AgInSe2 (AISe) (No. 84) by r²SCAN → bulk modulus B 8 GPa [measured: AgInSe2 (chalcopyrite, I-42d): bulk modulus 42 GPa]
intermetallic TiAu3 (No. 221) by BLYP (remark: doubtful) → volume per atom 19 A^3/atom
niobium tin sulfide NbSn2S6 (No. 12) by rVV10 → electronic DOS in a window of about ±0.2 eV centered on the Fermi energy 0.272 states/eV per atom, Hill shear modulus 21.48 GPa, E_Hill 54.01 GPa, Poisson's ratio (Hill) 0.257
U3Si2B2 (No. 139) by r²SCAN (remark: doubtful: it includes the strain energy of another functional's geometry) → E_form -0.1 eV per atom
HfMoSe3Te (No. 6) by HSE → electronic DOS in a window of about ±0.4 eV centered on the Fermi energy 0.228 states/eV per atom, spin polarisation near the Fermi level 70.20 %, maximum spin magnetic moment on a single atom 1.961 μ_B
Ce2N2Cl5 (No. 65), P = 3 GPa by OFR2 (remark: doubtful) → electronic DOS in a window of about ±0.2 eV centered on the Fermi energy 0.999 states/eV per atom
Ni3PdSn3 (Cm) by r2SCAN+rVV10 → volume per atom 16 A^3/atom
CsGeF3 (No. 161) by LAK → calculated E_g (direct) 4.622 eV
Ti3MoN4 (R-3m) by rSCAN → electronic DOS in a window of about ±0.2 eV centered on the Fermi energy 0.467 states/eV per atom
Heusler TiCo2Al (No. 225) by LDA → volume per atom 12 A^3/atom
Cs4Au2PBi (No. 38) by HSE → calculated VBM–CBM gap 1.5 eV
lithium selenide LiSe2 (No. 205) by r2SCAN+D4 → volume per atom 21 A^3/atom
Al6AsP5 (No. 8), [001] axis strained uniaxially by -1% by PET-MAD-S 1.6 (machine-learned potential) → volume per atom 21 A^3/atom
scandium platinum germanide Sc2Pt2Ge3 (No. 63) by PET-OMat-S (machine-learned potential) → bulk modulus B 118 GPa
cubic perovskite PbVO3 by GGA-PBEsol (remark: doubtful: the k-mesh, or the interpolation on it, may be too coarse) → net magnetization 0.1 μB/atom
Tl2NbSCl5 (No. 107) by rMS-RPBEl (remark: doubtful: it relaxed to a cell whose proportions differ from the given one's by over 8%) → direction-averaged hole mass m_h (harmonic mean) 1.778 m0
lutetium gold telluride LuAuTe2 (No. 166) by GGA-PBEsol → calculated VBM–CBM gap 0.0 eV
W3Mo2N5 (Cm), +0.5% biaxial strain in the (001) plane by r²SCAN → longest center-to-vertex distance in the N coordination polyhedron 2.253 Å, ε_⊥ (normal to the (001) plane) -0.434 %
LiScHf2O6 (R3) by GGA-PBEsol → calculated VBM–CBM gap 4.6 eV
Pt2NiAgCo8 (P2/m) by r²SCAN → volume per atom 12 A^3/atom
Sc2ZnSb4 (P-4m2) by PET-MAD-S 1.6 (machine-learned potential) → E_form -0.6 eV per atom
Pd4Cu3Ga (Cmmm), Cmmm order with 33% unlike pairs by r²SCAN (remark: doubtful: it includes the strain energy of another functional's geometry) → energy relative to the I4/mmm ordering 12.54 meV/atom
CaAg6Ge2 (P4/mmm), -2% biaxial strain in the (001) plane by SOGGA → electronic DOS in a window of about ±0.2 eV centered on the Fermi energy 0.307 states/eV per atom, half-trace of the in-plane stress tensor (compression negative) -1.444 GPa
titanium niobium aluminum carbide TiNbAlC (No. 164), ordered P-3m1 structure with 0% unlike-atom pairs by GGA-PBEsol → electronic DOS in a window of about ±0.4 eV centered on the Fermi energy 0.344 states/eV per atom